## Ta2GaC MAX phase in P63/mmc
BEEF-vdW results
density of electronic states g(E) within roughly 0.4 eV on either side of the Fermi level: 0.360 states/eV per atom